Relaxed structures from a DFT study of interstitial H in amorphous Sn-Zn oxide (Sn:Zn = 2:1)

They can include metastable forms and reference structures, such as a clean host or a free molecule. Learned potentials proposed many of the starting structures, and made any amorphous part.

A periodic cell (HO95Sn38Zn19, charge -1), relaxed in r2SCAN:
153
Lattice="12.4927 0 0 0 12.4927 0 0 0 12.4927" pbc="T T T"
Sn 3.987 3.802 0.097
O 4.103 5.826 0.08
O 8.247 7.131 0.095
Sn 3.835 9.788 0.113
O 0.323 0.926 0.163
O 11.412 3.257 0.178
O 10.791 9.196 0.215
O 9.17 1.689 0.262
O 2.876 1.946 0.299
O 8.411 4.167 0.255
O 10.611 6.075 0.349
Sn 0.897 2.817 0.42
O 5.76 3.066 0.398
O 5.32 8.289 0.432
Sn 7.687 11.645 0.475
O 0.783 7.341 0.571
O 1.852 4.564 0.854
Sn 2.631 6.892 0.994
O 8.115 9.719 1.075
Zn 12.223 10.298 1.064
Sn 9.844 7.745 1.282
O 11.005 11.933 1.425
Sn 9.795 3.288 1.48
O 3.135 8.673 1.869
O 5.186 10.418 1.866
O 2.391 12.295 1.908
Sn 3.548 1.41 2.337
O 3.841 3.413 2.268
O 8.194 12.273 2.265
Zn 5.141 8.513 2.39
O 1.258 2.397 2.509
O 11.377 7.724 2.596
O 10.775 1.947 2.652
O 8.136 2.908 2.719
O 5.447 0.68 2.794
O 9.896 4.834 2.811
O 8.582 7.702 2.84
O 0.438 10.277 2.877
Sn 2.088 4.307 2.99
O 2.77 6.18 2.966
Zn 8.266 9.638 3.068
Sn 10.163 12.382 3.194
Zn 7.328 1.26 3.256
Zn 2.115 9.235 3.413
O 0.083 4.45 3.477
O 10.019 10.359 3.5
Zn 11.304 5.987 3.566
Sn 5.218 11.302 3.617
Zn 1.343 11.959 3.602
O 5.402 7.574 3.939
Sn 12.235 2.424 3.985
Zn 7.214 7 3.988
Sn 11.583 9.156 4.04
O 11.982 0.287 4.231
O 3.006 0.806 4.175
Sn 8.676 4.112 4.244
O 6.795 10.105 4.219
O 3.56 10.301 4.316
O 8.864 0.656 4.559
O 7.008 5.16 4.598
Zn 3.979 6.63 4.676
O 2.671 3.735 4.841
O 0.92 8.544 4.768
O 11.045 7.411 5.136
O 10.784 2.759 5.428
O 7.735 2.876 5.536
O 9.826 5.149 5.549
O 5.323 11.875 5.527
O 0.903 1.912 5.63
O 8.071 7.942 5.55
O 1.497 11.459 5.642
O 5.053 2.287 5.75
Sn 3.022 1.9 5.843
Zn 0.429 6.926 5.797
O 11.464 10.207 5.786
Sn 6.015 4.024 6.005
O 4.496 5.263 6.038
O 0.488 5.001 6.132
O 2.559 6.841 6.075
Sn 6.996 9.522 6.165
Sn 3.54 10.953 6.248
Sn 0.06 0.189 6.39
Sn 9.15 1.575 6.361
Sn 9.578 6.958 6.479
Zn 5.979 0.806 6.603
Sn 2.499 4.797 6.608
Zn 0.758 9.718 6.588
O 8.401 10.787 6.74
O 10.582 0.232 6.899
Sn 11.255 4.189 6.899
O 5.103 9.69 6.931
O 3.47 0.304 7.116
O 2.554 9.619 7.43
Sn 10.306 10.526 7.37
O 7.637 0.897 7.505
O 2.89 3.031 7.561
O 0.513 7.934 7.619
O 9.492 3.196 7.669
O 10.979 6.032 7.72
O 8.251 6.069 7.798
O 10.045 8.489 7.849
O 6.306 3.882 7.968
Sn 2.476 7.605 7.988
O 12.247 11.066 8.012
O 0.832 0.934 8.129
O 7.052 8.651 8.074
O 12.268 3.522 8.444
O 2.338 5.601 8.447
Zn 7.953 11.771 8.543
Sn 8.122 4.17 8.845
Zn 2.767 0.927 8.867
O 4.119 7.686 9.034
Sn 5.344 9.33 8.999
Sn 11.604 7.443 9.059
O 6.212 11.246 9.086
O 9.705 11.165 9.17
Sn 8.061 7.461 9.323
Zn 5.274 2.917 9.493
Zn 2.23 4.095 9.639
Sn 12.456 12.36 9.57
O 4.525 1.109 9.737
O 7.182 2.793 10.081
O 9.911 6.91 10.126
O 11.788 9.16 10.084
O 7.557 5.638 10.243
Sn 11.586 3.364 10.273
O 9.659 4.02 10.274
O 0.647 6.958 10.27
O 11.187 1.362 10.364
O 6.204 7.943 10.415
O 4.202 10.23 10.412
O 1.81 12.48 10.37
O 3.94 3.885 10.566
O 8.475 9.081 10.604
Sn 5.275 12.032 10.723
H 11.831 5.073 10.788
O 1.052 3.173 10.894
Sn 10.208 10.073 10.897
Zn 4.483 7.031 10.988
O 11.754 11.455 11.229
Zn 0.989 8.633 11.377
Sn 9.149 5.597 11.531
O 2.978 8.118 11.731
O 9.245 11.701 11.739
O 6.386 10.625 11.827
O 6.696 0.615 11.92
Zn 12.353 6.145 11.939
Sn 7.398 2.525 12.006
Sn 7.087 8.716 12.113
Sn 10.791 0.51 12.234
O 3.98 11.853 12.333
Sn 2.013 12.336 12.366
O 1.585 10.335 12.479

A periodic cell (HO95Sn38Zn19, charge -1), relaxed in HSE06:
153
Lattice="12.4927 0 0 0 12.4927 0 0 0 12.4927" pbc="T T T"
O 0.33 0.928 0.143
Sn 3.986 3.799 0.121
O 4.088 5.822 0.092
O 8.231 7.152 0.079
Sn 3.794 9.784 0.108
O 11.416 3.264 0.22
O 10.776 9.21 0.216
O 9.183 1.693 0.253
O 2.873 1.944 0.304
O 8.424 4.16 0.253
Sn 0.893 2.812 0.427
O 5.765 3.082 0.38
O 10.563 6.096 0.363
O 5.305 8.316 0.385
Sn 7.724 11.661 0.462
O 0.786 7.307 0.588
O 1.866 4.539 0.864
Sn 2.626 6.873 1
O 8.112 9.733 1.068
Zn 12.21 10.307 1.079
Sn 9.813 7.772 1.275
O 11.011 11.961 1.426
Sn 9.792 3.281 1.49
O 3.119 8.651 1.858
O 5.151 10.398 1.873
O 2.382 12.31 1.897
Sn 3.556 1.391 2.329
O 3.834 3.384 2.267
O 8.21 12.272 2.254
Zn 5.123 8.491 2.357
O 1.232 2.402 2.504
O 11.335 7.742 2.595
O 10.761 1.957 2.679
O 8.135 2.914 2.722
O 5.437 0.65 2.785
O 9.895 4.812 2.827
O 8.553 7.724 2.819
O 2.772 6.145 2.948
O 0.432 10.269 2.887
Sn 2.082 4.284 2.988
Zn 8.272 9.664 3.073
Zn 7.335 1.255 3.234
Sn 10.176 12.392 3.199
Zn 2.108 9.23 3.417
O 0.092 4.449 3.496
Zn 11.297 5.989 3.543
O 10.036 10.374 3.502
Sn 5.214 11.276 3.61
Zn 1.327 11.972 3.599
O 5.395 7.543 3.897
Sn 12.231 2.432 3.991
Zn 7.21 6.998 3.991
Sn 11.58 9.149 4.047
O 11.977 0.297 4.228
O 3.001 0.824 4.159
Sn 8.668 4.113 4.249
O 6.791 10.101 4.24
O 3.552 10.309 4.316
O 8.88 0.664 4.554
O 7.008 5.149 4.609
Zn 3.995 6.567 4.643
O 2.667 3.739 4.832
O 0.905 8.528 4.767
O 11.039 7.397 5.132
O 10.803 2.759 5.452
O 7.748 2.876 5.537
O 5.293 11.898 5.493
O 0.913 1.902 5.608
O 9.811 5.14 5.565
O 8.072 7.928 5.563
O 1.483 11.466 5.644
O 5.067 2.293 5.732
Sn 3.034 1.903 5.821
Zn 0.416 6.922 5.829
O 11.459 10.177 5.796
Sn 6.021 4.018 6.012
O 4.497 5.236 6.036
O 2.566 6.814 6.055
O 0.489 4.991 6.16
Sn 7.017 9.509 6.177
Sn 3.544 10.968 6.231
Sn 0.071 0.206 6.391
Sn 9.175 1.582 6.352
Zn 6.027 0.812 6.536
Sn 9.585 6.956 6.486
Sn 2.494 4.78 6.61
Zn 0.762 9.72 6.587
O 8.421 10.759 6.746
O 10.598 0.229 6.878
Sn 11.245 4.194 6.907
O 5.14 9.742 6.941
O 3.44 0.302 7.092
O 2.582 9.607 7.373
Sn 10.323 10.521 7.375
O 7.666 0.88 7.467
O 2.9 3.019 7.515
O 9.48 3.203 7.667
O 10.994 6.045 7.708
O 0.553 7.93 7.657
O 8.273 6.077 7.815
O 10.072 8.486 7.842
Sn 2.525 7.608 7.927
O 6.322 3.882 7.963
O 12.247 11.075 8.021
O 0.819 0.939 8.128
O 7.057 8.64 8.076
O 2.374 5.618 8.435
O 12.227 3.528 8.458
Zn 7.963 11.768 8.53
Sn 8.12 4.176 8.848
Zn 2.778 0.926 8.856
O 4.122 7.726 9.021
Sn 5.363 9.344 8.997
Sn 11.607 7.431 9.065
O 6.237 11.237 9.121
O 9.715 11.15 9.165
Sn 8.064 7.461 9.331
Zn 5.265 2.913 9.525
Sn 12.462 12.372 9.567
O 4.538 1.085 9.747
Zn 2.212 4.219 9.732
O 7.174 2.815 10.095
O 9.902 6.902 10.119
O 11.793 9.134 10.105
O 7.557 5.647 10.239
Sn 11.565 3.373 10.28
O 9.635 4.019 10.278
O 0.584 6.888 10.303
O 1.805 0.002 10.37
O 11.203 1.372 10.378
O 6.219 7.962 10.407
O 4.232 10.223 10.425
O 3.923 3.876 10.6
O 8.492 9.079 10.605
Sn 5.287 12.024 10.74
H 11.742 5.058 10.811
O 1.024 3.228 10.919
Sn 10.22 10.073 10.889
Zn 4.501 7.074 11.016
O 11.753 11.462 11.208
Zn 0.974 8.582 11.381
Sn 9.133 5.603 11.531
O 2.955 8.112 11.734
O 9.27 11.703 11.735
O 6.418 10.652 11.835
O 6.713 0.625 11.931
Sn 7.404 2.533 12.007
Zn 12.311 6.123 11.983
Sn 7.087 8.744 12.101
Sn 10.802 0.511 12.228
O 3.974 11.836 12.327
Sn 2.019 12.343 12.359
O 1.601 10.348 12.481

A periodic cell (HO95Sn38Zn19, charge -1), relaxed in r2SCAN:
153
Lattice="12.4927 0 0 0 12.4927 0 0 0 12.4927" pbc="T T T"
O 11.4 3.365 0.024
O 0.269 0.885 0.118
O 9.214 1.669 0.188
O 8.414 4.126 0.228
O 8.291 7.047 0.204
O 1.377 10.512 0.186
Sn 0.859 2.772 0.308
O 1.06 7.382 0.299
O 10.761 9.18 0.322
O 5.785 3.177 0.385
O 10.666 6.019 0.379
Sn 4.247 9.861 0.544
Sn 7.672 11.573 0.514
O 1.422 4.645 0.807
O 5.452 8.24 0.874
Sn 2.889 7.086 0.985
O 8.057 9.704 1.139
Zn 12.175 10.358 1.156
Sn 9.847 3.27 1.415
Sn 9.935 7.653 1.355
O 11 11.928 1.372
O 3.711 3.707 1.834
O 3.169 8.81 1.999
O 2.45 12.455 1.964
O 5.172 10.877 2.101
H 2.262 0.911 2.168
O 8.292 12.271 2.242
O 1.192 2.385 2.41
O 10.784 1.922 2.595
Sn 5.634 3.374 2.55
O 11.506 7.647 2.638
O 8.168 2.849 2.683
O 5.67 1.281 2.78
Sn 2.011 4.299 2.828
O 9.93 4.789 2.786
O 2.767 6.189 2.859
O 8.71 7.664 2.917
O 0.419 10.261 2.966
Zn 8.308 9.606 3.106
Sn 10.21 12.333 3.15
Sn 4.423 12.285 3.312
Zn 5.201 9.331 3.387
Zn 7.491 1.095 3.451
O 0.073 4.432 3.52
Zn 2.053 9.177 3.497
O 10.077 10.316 3.468
Zn 11.305 5.944 3.663
Zn 1.293 11.895 3.681
Sn 12.255 2.405 3.915
Zn 7.235 7.017 3.987
O 5.428 7.591 4.033
Sn 11.583 9.111 4.096
O 11.989 0.278 4.212
O 2.92 0.755 4.212
O 3.512 10.373 4.177
Sn 8.79 4.027 4.256
O 6.878 9.964 4.28
Zn 3.991 6.537 4.492
O 8.98 0.538 4.611
O 2.705 3.727 4.687
O 7.201 5.179 4.694
O 0.9 8.528 4.872
O 5.269 12.004 5.131
O 11.057 7.407 5.207
O 10.739 2.721 5.339
O 7.753 2.763 5.458
O 9.931 5.127 5.522
O 0.884 1.934 5.599
O 8.153 7.847 5.606
O 1.511 11.451 5.677
Sn 3.005 1.898 5.836
O 5.036 2.299 5.753
O 11.501 10.239 5.801
Sn 6.066 4.007 5.949
O 4.543 5.245 5.937
O 2.578 6.815 5.927
Zn 0.395 6.929 5.914
O 0.507 5.001 6.125
Sn 3.65 10.972 6.101
Sn 7.134 9.465 6.162
Sn 0.063 0.188 6.355
Zn 5.984 0.722 6.426
Sn 9.175 1.513 6.391
Sn 2.535 4.812 6.467
Sn 9.61 6.889 6.552
Zn 0.805 9.739 6.65
Sn 11.293 4.109 6.827
O 8.529 10.707 6.793
O 5.3 9.998 6.914
O 10.645 0.245 7.021
O 3.625 0.266 7.071
O 2.682 9.517 7.167
O 7.606 0.789 7.429
Sn 10.405 10.38 7.444
O 2.861 3.095 7.472
O 9.473 3.177 7.63
O 10.982 5.902 7.744
Sn 2.615 7.58 7.81
O 0.601 7.816 7.845
O 6.372 3.846 7.913
O 8.254 6.047 7.859
O 10.164 8.384 7.922
O 0.968 0.772 8.047
O 7.002 8.578 8.067
O 12.293 10.91 8.112
O 12.263 3.314 8.322
O 2.436 5.615 8.359
Zn 8.083 11.747 8.53
Sn 8.155 4.183 8.846
Zn 3.002 0.231 8.913
Sn 5.373 9.48 8.937
O 4.146 7.818 8.994
Sn 11.619 7.15 9.203
O 9.774 10.997 9.225
Zn 5.35 2.816 9.306
Zn 2.264 3.87 9.351
Sn 7.963 7.447 9.399
O 6.589 11.099 9.433
Sn 12.441 12.393 9.512
O 4.631 1.074 9.716
O 4.04 10.764 9.661
O 7.245 2.748 10.058
Sn 11.655 3.51 10.175
O 9.735 4.088 10.24
O 9.809 6.941 10.151
O 11.219 1.388 10.321
O 4.005 3.821 10.322
O 7.527 5.603 10.299
O 12.229 5.59 10.38
O 11.98 8.759 10.37
O 1.765 12.397 10.361
O 6.138 8.011 10.498
O 8.437 9.028 10.735
Sn 5.319 12.008 10.714
O 1.045 3.229 10.777
Zn 4.389 7.11 10.844
Sn 10.254 9.912 10.943
O 11.71 11.37 11.114
Sn 9.183 5.597 11.552
Zn 1.107 8.933 11.599
O 9.206 11.595 11.74
O 3.26 8.516 11.799
O 6.677 0.568 12.001
Sn 7.447 2.463 11.971
O 6.135 10.497 12.021
Sn 10.766 0.423 12.125
O 3.93 11.725 12.241
Sn 3.879 3.711 12.286
Zn 0.054 5.844 12.319
O 3.893 5.814 12.252
Sn 7.061 8.578 12.263
Sn 2.039 12.38 12.343
O 2.734 1.978 12.465

A periodic cell (HO95Sn38Zn19, charge -1), relaxed in HSE06:
153
Lattice="12.4927 0 0 0 12.4927 0 0 0 12.4927" pbc="T T T"
O 11.402 3.367 0.042
O 0.278 0.888 0.108
O 9.222 1.675 0.183
O 8.43 4.122 0.221
O 8.293 7.067 0.185
O 1.348 10.526 0.183
Sn 0.857 2.77 0.305
O 1.06 7.368 0.291
O 10.745 9.192 0.316
O 5.788 3.171 0.385
O 10.649 6.037 0.375
Sn 7.703 11.587 0.498
Sn 4.252 9.846 0.558
O 1.411 4.632 0.817
O 5.466 8.25 0.834
Sn 2.872 7.073 0.985
O 8.058 9.723 1.127
Zn 12.158 10.377 1.172
Sn 9.924 7.668 1.343
Sn 9.85 3.268 1.42
O 10.998 11.961 1.373
O 3.705 3.696 1.829
O 3.166 8.787 1.991
O 2.449 12.462 1.961
O 5.129 10.863 2.122
H 2.255 0.911 2.166
O 8.306 12.267 2.23
O 1.179 2.387 2.41
O 10.779 1.938 2.613
Sn 5.617 3.355 2.553
O 11.48 7.663 2.633
O 8.174 2.864 2.677
O 5.659 1.264 2.786
Sn 2.004 4.285 2.823
O 9.929 4.778 2.794
O 2.763 6.165 2.841
O 8.694 7.68 2.889
O 0.411 10.257 2.98
Zn 8.319 9.627 3.101
Sn 10.22 12.344 3.155
Sn 4.413 12.28 3.318
Zn 7.507 1.107 3.414
Zn 5.188 9.341 3.431
O 0.082 4.425 3.531
Zn 2.043 9.175 3.493
O 10.094 10.331 3.47
Zn 11.307 5.944 3.642
Zn 1.281 11.898 3.698
Sn 12.255 2.409 3.921
Zn 7.227 7.027 3.983
O 5.414 7.581 4.013
Sn 11.579 9.102 4.101
O 11.983 0.29 4.211
O 2.928 0.75 4.215
Sn 8.764 4.048 4.245
O 3.492 10.374 4.197
O 6.888 9.935 4.301
Zn 3.997 6.507 4.485
O 8.99 0.561 4.596
O 2.698 3.724 4.681
O 7.171 5.17 4.68
O 0.887 8.511 4.868
O 5.254 11.992 5.13
O 11.047 7.381 5.191
O 10.773 2.717 5.37
O 7.766 2.779 5.457
O 9.899 5.108 5.539
O 0.901 1.919 5.582
O 8.147 7.827 5.62
O 1.488 11.46 5.692
Sn 3.011 1.895 5.831
O 5.042 2.296 5.763
O 11.487 10.189 5.815
O 4.539 5.215 5.933
O 2.586 6.803 5.933
Zn 0.384 6.93 5.941
Sn 6.068 3.999 5.958
O 0.505 4.996 6.136
Sn 3.651 10.967 6.109
Sn 7.145 9.447 6.176
Sn 0.066 0.213 6.368
Zn 6.015 0.718 6.387
Sn 9.194 1.527 6.377
Sn 2.527 4.806 6.46
Sn 9.613 6.883 6.551
Zn 0.806 9.747 6.644
Sn 11.286 4.117 6.83
O 8.538 10.677 6.8
O 5.311 9.994 6.915
O 10.647 0.242 6.989
O 3.589 0.254 7.061
O 2.688 9.507 7.15
O 7.634 0.777 7.394
O 2.851 3.094 7.45
Sn 10.412 10.372 7.45
O 9.469 3.179 7.633
O 10.994 5.915 7.729
Sn 2.623 7.573 7.801
O 6.393 3.844 7.911
O 8.273 6.051 7.873
O 0.619 7.805 7.869
O 10.177 8.378 7.91
O 0.942 0.792 8.059
O 7 8.564 8.071
O 12.284 10.931 8.112
O 12.237 3.332 8.329
O 2.457 5.612 8.344
Zn 8.082 11.74 8.518
Sn 8.166 4.192 8.847
Zn 3.03 0.213 8.928
Sn 5.38 9.477 8.931
O 4.134 7.838 8.996
Sn 11.608 7.154 9.201
O 9.773 10.981 9.219
Zn 5.366 2.814 9.332
Zn 2.272 3.884 9.357
Sn 7.965 7.446 9.403
O 6.592 11.089 9.437
Sn 12.45 12.401 9.518
O 4.662 1.053 9.726
O 4.062 10.761 9.66
O 7.258 2.774 10.075
O 9.802 6.937 10.142
Sn 11.651 3.519 10.176
O 9.74 4.102 10.242
O 11.235 1.396 10.332
O 4.004 3.803 10.342
O 7.536 5.611 10.295
O 12.212 5.599 10.373
O 11.958 8.758 10.367
O 1.767 12.4 10.366
O 6.148 8.029 10.492
O 8.452 9.026 10.73
Sn 5.332 11.991 10.726
O 1.03 3.256 10.786
Zn 4.396 7.139 10.866
Sn 10.26 9.919 10.936
O 11.7 11.384 11.098
Sn 9.179 5.604 11.551
Zn 1.1 8.934 11.611
O 9.226 11.605 11.734
O 3.253 8.518 11.819
O 6.698 0.574 11.999
Sn 7.455 2.469 11.978
O 6.151 10.523 12.036
Sn 10.776 0.433 12.12
Sn 7.075 8.602 12.25
O 3.92 11.692 12.234
Sn 3.883 3.708 12.296
Zn 0.041 5.835 12.317
O 3.879 5.81 12.264
Sn 2.04 12.375 12.346
O 2.727 1.988 12.457

A periodic cell (O95Sn38Zn19), relaxed in r2SCAN:
152
Lattice="12.4927 0 0 0 12.4927 0 0 0 12.4927" pbc="T T T"
O 2.812 1.964 0.089
O 11.545 3.535 0.078
O 1.237 10.452 0.132
O 0.257 0.864 0.181
O 9.294 1.712 0.167
O 8.406 4.103 0.177
O 8.219 7.016 0.157
Sn 0.932 2.724 0.315
O 5.823 3.099 0.273
O 1.052 7.228 0.291
O 10.706 9.16 0.278
O 10.577 5.997 0.37
Sn 7.633 11.527 0.538
Sn 4.213 9.83 0.582
O 1.875 4.486 0.785
O 5.429 8.217 0.9
Sn 2.893 7.05 1.012
O 8.053 9.636 1.119
Zn 12.075 10.35 1.157
Sn 9.918 3.365 1.313
Sn 9.834 7.66 1.31
O 10.918 11.955 1.401
O 3.126 8.773 2.031
O 2.457 12.07 1.983
O 4.082 3.771 2.09
O 5.167 10.815 2.115
Sn 5.842 2.885 2.294
O 8.149 12.238 2.295
O 1.135 2.428 2.43
O 5.598 1.006 2.593
O 10.586 2.012 2.64
O 7.782 3.013 2.601
O 11.385 7.666 2.606
O 9.832 4.744 2.783
Sn 2.08 4.252 2.881
O 2.806 6.153 2.896
O 8.592 7.557 2.877
O 0.314 10.288 2.96
Zn 8.308 9.479 3.085
Sn 4.135 12.25 3.145
Sn 10.071 12.385 3.152
O 0.054 4.491 3.442
Zn 5.177 9.367 3.415
Zn 1.963 9.28 3.46
O 9.997 10.332 3.466
Zn 1.163 12.048 3.515
Zn 11.232 5.951 3.623
Sn 12.17 2.461 3.9
Zn 7.119 6.94 3.958
Zn 7.073 12.19 3.987
Sn 11.512 9.13 4.078
O 11.89 0.338 4.168
O 2.799 0.774 4.22
Sn 8.623 4.019 4.201
O 3.491 10.362 4.192
O 5.423 7.761 4.332
O 6.95 10.122 4.259
O 6.855 5.029 4.395
Zn 3.949 6.619 4.552
O 8.82 0.449 4.653
O 2.639 3.734 4.743
O 0.834 8.54 4.836
O 5.318 12.115 4.908
O 10.989 7.391 5.167
O 10.649 2.736 5.314
O 7.701 2.86 5.532
O 9.743 5.128 5.482
O 8.06 7.801 5.541
O 0.789 1.964 5.612
O 4.962 2.342 5.63
O 1.442 11.458 5.643
Sn 2.925 1.917 5.821
O 11.43 10.236 5.797
O 2.489 6.822 5.947
Zn 0.34 6.929 5.854
Sn 5.96 4.023 5.994
O 4.463 5.289 5.984
O 0.423 4.997 6.102
Sn 7.033 9.396 6.127
Sn 3.531 10.974 6.078
Sn 0.01 0.198 6.352
Sn 9.068 1.509 6.37
Zn 5.783 0.747 6.462
Sn 2.448 4.824 6.506
Sn 9.543 6.892 6.513
Zn 0.728 9.745 6.62
Sn 11.204 4.093 6.797
O 8.432 10.643 6.773
O 5.243 10.084 6.859
O 3.704 0.271 7.012
O 10.578 0.258 6.989
O 2.606 9.525 7.171
O 7.481 0.76 7.374
Sn 10.329 10.407 7.428
O 2.839 3.098 7.48
O 9.431 3.145 7.638
O 10.891 5.879 7.703
O 8.169 6.046 7.811
Sn 2.522 7.59 7.825
O 0.515 7.816 7.807
O 6.292 3.853 7.941
O 10.093 8.383 7.882
O 1.042 0.709 8.032
O 6.861 8.527 8.012
O 12.222 10.948 8.102
O 12.208 3.271 8.265
O 2.361 5.62 8.393
Zn 7.968 11.72 8.468
Sn 8.12 4.177 8.807
Zn 3.001 0.198 8.923
Sn 5.274 9.497 8.889
O 4.048 7.846 9.009
Sn 11.539 7.151 9.144
O 9.666 10.987 9.204
Zn 5.311 2.834 9.385
Zn 2.312 3.878 9.403
Sn 7.874 7.44 9.358
O 6.532 11.042 9.442
Sn 0 12.395 9.534
O 3.966 10.812 9.605
O 4.634 1.059 9.689
O 7.256 2.701 9.989
Sn 11.664 3.5 10.126
O 9.736 6.921 10.091
O 9.723 4.059 10.234
O 11.259 1.396 10.348
O 7.47 5.572 10.255
O 12.175 5.581 10.312
O 3.995 3.836 10.423
O 11.913 8.718 10.358
O 6.079 8.002 10.47
O 1.77 12.46 10.453
O 8.38 9.002 10.701
Sn 5.288 11.995 10.718
O 1.047 3.233 10.783
Zn 4.35 7.109 10.849
Sn 10.191 9.906 10.903
O 11.657 11.354 11.07
Sn 9.121 5.595 11.492
Zn 1.027 8.844 11.627
O 3.211 8.484 11.838
O 9.174 11.584 11.764
Sn 7.526 2.403 11.877
O 6.706 0.54 11.97
O 6.116 10.479 12.029
Sn 10.767 0.38 12.119
Zn 12.416 5.846 12.226
Sn 7.001 8.558 12.233
O 3.914 11.669 12.227
O 4.016 5.846 12.324
Sn 3.836 3.777 12.407
Sn 2.026 12.308 12.47
